Computed values

compound; symmetry; case; method; remark; result
hydroxylated (0001) surface of α-Al2O3 with a bridging OH density of 15.3 nm⁻²; -; "C atom (in CH3; bonded to 3 H, and to O of the surface) of reacted CH2 (turned into CH3 (with H from the slab, on O)), at a coverage of 0.73/nm²"; HSE06 ΔSCF on r2SCAN+rVV10 geometries; other products may be lower; BE(C 1s) relative to E_vac of the surface prior to adsorption (single-line experimental calibration) 290.30 eV
perovskite-phase CaZrO3; -; coherent (001) layer, biaxial misfit strain um = 0%, Pnma phase; r2SCAN+rVV10; not checked against measurements; "E(strained) − E(stress-free) -0.1 meV per formula unit; ⟨σ∥⟩ (tension positive) 0.0 GPa"
Cu2Bi2YO4Se2; I4/mmm; relaxed using the r2SCAN functional; r2SCAN + spin-orbit coupling + Boltzmann transport with a constant relaxation time; "the same calculation in r2SCAN missed its lab check on Hall coefficients for a constant mean free path; so anisotropic that a polycrystal's value can lie far from the mean; numerically unsure, as it hardly conducts in one direction"; "ordinary RH at 295 K (H ∥ a, low-field limit, negative if electron-like) -1.88 ×10⁻¹⁰ m³/C; RH (ordinary, B → 0, B ∥ c, T = 295 K, negative if electron-like) 6.60 ×10⁻¹⁰ m³/C; directionally averaged low-field Hall coefficient R0 at T = 295 K 0.949 ×10⁻¹⁰ m³/C"
bare Al(111); -; "O atom (in ClMoO2; bonded to Mo, and to Al of the surface; one of 2 alike) of the adsorbed product of the step MoO2Cl2 → MoO2Cl* + Cl*, coverage 0.91 per nm²"; r2SCAN ΔSCF on r2SCAN+rVV10 geometries; "not checked against measurements; not fully relaxed in its magnetic state; the product may have lower forms"; "O 1s core-level shift (CLS) from O bound to Mo in gas-phase MoO2Cl2 after conversion to the vacuum scale by adding the adsorbate-free surface's work function -4.59 eV; initial-state part of BE(O 1s) + Φ(adsorbate-free surface) − BE(1s of Mo-bonded O in MoO2Cl2 gas) -1.75 eV; electronic relaxation part of the work-function-corrected oxygen 1s XPS shift vs. O attached to Mo in MoO2Cl2 vapour (Φ of the adsorbate-free surface added) -2.84 eV"
gaseous OsCl3⁺; -; triplet, cation of: osmium trichloride; r2SCAN-D4//ωB97X-D3(BJ); -; electronic energy of the quintet relative to the triplet 0.52 eV
a Ge dangling bond (backed by two O and one Ge) near the interface of GeO2 on Ge(001) (model 2); -; 1.1 Å into the amorphous GeO2 from interface 1, total charge 0, reaction: Ge• + HF → Ge-F + H; r2SCAN+rVV10; "one path at one site in one model; an end point may not be fully relaxed; the path dips below its start; not checked against measurements"; energy difference between final and initial states, E_f − Ei 1.03 eV
Nb5B6; Cmmm; r2SCAN structure, axes a < c < b; GGA-PBEsol; -; "product of bulk resistivity and electron mean free path for current along a, with constant mean free path 11.5 ×10⁻¹⁶ Ω m²; ρλ along the b axis at constant λ 12.3 ×10⁻¹⁶ Ω m²; resistivity–mean free path product for transport along c, constant-λ approximation 13.8 ×10⁻¹⁶ Ω m²; resistivity-mean free path product ρλ in the constant-λ approximation (from the orientationally averaged conductivity) 12.4 ×10⁻¹⁶ Ω m²"
O at the fcc Ir Σ7 (321)[-111] symmetric tilt GB; -; best interstitial site found, one segregated atom per 0.83 nm² of boundary plane; r2SCAN meta-GGA; this method missed its lab check; dopant or impurity segregation energy, bulk Ir substitutional site as zero (negative if trapped) -0.92 eV
an isolated pair of neutral Ti and Ga atoms; -; lowest electronic state found, relative to the separate atoms; scalar-relativistic MP2; not checked against measurements; "E_int at R = 1.2 Å 39.13 eV; E_int at R = 1.3 Å 25.28 eV; E_int at R = 1.4 Å 16.43 eV; E_int at R = 1.5 Å 10.68 eV; E_int at R = 1.6 Å 6.621 eV; E_int at R = 1.8 Å 1.998 eV"
formation of SiH(CH3)2 and H2O from SiH2(CH3)2 and OH via gas-phase abstraction; -; -; PBE0-D3(BJ)//ωB97X-D3(BJ); -; ΔHr(T = 298 K) -106.1 kJ mol⁻¹
fcc Cu Σ3(112)[1-10] symmetrical tilt grain boundary with Bi solute; -; solute at the Cu site with the most free volume, 1 atom per 0.63 nm²; r2SCAN meta-GGA; this method missed its lab check; dopant or impurity segregation energy, bulk Cu substitutional site as zero (negative if trapped) -0.58 eV
(010) surface of YF3; -; reaction Y(hfac)* + 2 F* → Y vacancy + YF2(hfac)(g) at a top Y atom (originally bonded to 8 F), surface unit cell of 1.66 nm²; rev-vdW-DF2//r2SCAN+rVV10; not checked against measurements; desorption energy of the volatile etch product 4.95 eV
gas-phase silylation Ru(CH3)Cp(CO)2 + Si2H6 → Ru(SiH3)Cp(CO)2 + SiH3CH3; -; -; transition-state theory with Eckart tunneling on PBE0-D3(BJ)//ωB97X-D3(BJ); "not checked against measurements; part of the path wasn't followed, so the barrier may be higher"; "log₁₀ of the rate coefficient in cm³ molecule⁻¹ s⁻¹ at 100 °C in the high-pressure limit -35.0; log₁₀ of the rate coefficient in cm³ molecule⁻¹ s⁻¹ at 200 °C in the high-pressure limit -30.8; log₁₀ of the rate coefficient in cm³ molecule⁻¹ s⁻¹ at 300 °C in the high-pressure limit -28.1; log₁₀ of the rate coefficient in cm³ molecule⁻¹ s⁻¹ at 400 °C in the high-pressure limit -26.1"
InGaZnO4 (amorphous); -; O atom (bonded to 1 In and 2 Ga at 1.81 to 2.25 Å), undefected host, quenched structure no. 5; r2SCAN with semicore states; "such values missed their lab check; a learned potential made the glass"; ¹⁷O quadrupole coupling constant (C_Q) 5.60 MHz
wurtzite AlN; P63mc; Fe on Al's site, neutral, 5 unpaired electrons, 1e20 defects/cm³; HSE06 (partly with r2SCAN force constants) + T-matrix and Boltzmann transport; "the same calculation in r2SCAN missed its lab check; leaves out scattering by the defect's spin or reorientation"; "average phonon-defect scattering rate at 2 THz due to the mass difference only 0.15 ns⁻¹; average phonon-defect scattering rate at 3 THz due to the mass difference only 0.90 ns⁻¹; average phonon-defect scattering rate at 4 THz due to the mass difference only 3.8 ns⁻¹; average phonon-defect scattering rate at 6 THz due to the mass difference only 56 ns⁻¹; average phonon-defect scattering rate at 8 THz due to the mass difference only 52 ns⁻¹; average phonon-defect scattering rate at 12 THz due to the mass difference only 41 ns⁻¹"
otherwise clean GaAs(110) surface; -; "reaction PH3(g) + CH3* → PH2* + CH4(g) (exchange with a surface group; the molecule's H atom bonds to the surface group's C atom, and the rest of the molecule stays on the surface) at a surface Ga atom, neighbouring As atom carrying H, lateral cell area 1.35 nm²"; rev-vdW-DF2//r2SCAN+rVV10; not checked against measurements; "adsorption energy before reaction (negative if bound) -0.72 eV; reaction energy ΔE, separated reactants → separated products -0.71 eV; E(adsorbed products) − E(separated reactants), before desorption -0.88 eV; desorption energy E_des (gaseous product) 0.17 eV"
monoclinic HfO2(001)/amorphous SiO2 stack; -; "O atom (bonded to 1 Si at 1.67 Å and 1 Hf at 1.92 Å with an angle of 137°; bonded to the added Hf; 2.4 Å into the amorphous SiO2 from the interface) at interstitial Hf (charge -2; 1.1 Å into the amorphous SiO2 from the interface) in a stack"; r2SCAN ΔSCF on HSE06 geometries; "atoms' shifts narrowly missed their lab check; one small model of the interface; includes a wider rearrangement of the stack; atoms move off their sites"; ΔEB(O 1s) relative to the same atom in the defect-free system -3.13 eV
the gas-phase dissociative ionization e⁻ + C3H6 → CH3CHCH + H⁺ + 2 e⁻; -; parent molecule: propene; PBE0-D3(BJ)//ωB97X-D3(BJ); -; 0 K thermochemical threshold energy 18.23 eV
interstitial H in amorphous In-Ga-Zn oxide (In:Ga:Zn = 1:2:1); -; 171-atom sample no. 5; HSE06 + transition-state theory with r2SCAN prefactors; "a learned potential made the glass; the activation energy is too high, to judge by measurements; the highest saddle's energy is only estimated"; "log₁₀ D_eff (cm² s⁻¹) at 100 °C, accounting for trapping in charge state -1, with the Fermi level at the conduction-band minimum -16.6; log₁₀ D_eff (cm² s⁻¹) at 200 °C, accounting for trapping in charge state -1, with the Fermi level at the conduction-band minimum -13.4; log₁₀ D_eff (cm² s⁻¹) at 300 °C, accounting for trapping in charge state -1, with the Fermi level at the conduction-band minimum -11.4; log₁₀ D_eff (cm² s⁻¹) at 400 °C, accounting for trapping in charge state -1, with the Fermi level at the conduction-band minimum -10.0"
the reaction Ru(chd)* → Ru* + chd* on Al-terminated RuAl(100); -; chd: 1,3-cyclohexadiene; r2SCAN+rVV10//rev-vdW-DF2; this method puts whole depositions too far uphill; reaction energy with each species adsorbed separately 1.27 eV
BHF2* dissociation to BHF* + F* at the (111) surface of molybdenum; -; -; RPBE//rev-vdW-DF2; -; "Ea from the adsorbed reactant 0.39 eV; transition-state level on the energy profile, with the gas-phase reactant as zero -0.21 eV"
gaseous tris(diethylamido)aluminium (Al(NEt2)3); -; Al atom (bonded to 3 N), isolated molecule; HSE06 ΔSCF on r2SCAN+rVV10 geometries; "its lab check passed, but lacked some of these elements; its calibration, in a metal, may not carry over"; vacuum-referenced Al 2p3/2 core-level binding energy calibrated against one experimental peak 78.51 eV
alpha-As2Te3; C2/m; Li_i; HSE06 + a hydrogenic model with r2SCAN's band mass; "a lower state may be missing; spin-orbit coupling matters here, and is left out; this method missed its lab check"; "(0/+1) thermodynamic transition level above the valence band edge 0.75 eV; donor ionization energy (0/+1) 0.00 eV"
clean, 2×1-reconstructed (001) face of silicon; -; band of the antisymmetric N-H stretch of NH2 bonded to Si (one mode per cell) at the reacting site after the step NH3(g) → NH2* + H* (at the two atoms of one dimer (bare Si and bare Si)), 2.4 nm² supercell; GGA-PBEsol; "not checked against measurements; the product may have lower forms"; surface-normal component of the infrared intensity per cell 0.0 km/mol